DFT results

| Crystal | Symmetry | Case | Functional | Surface energy γ [J/m²] |
|---|---|---|---|---|
| PdSnS | P213 | (001) face, 12.2-Å-thick slab | PET-OMAD-S (machine-learned potential) | 0.79 |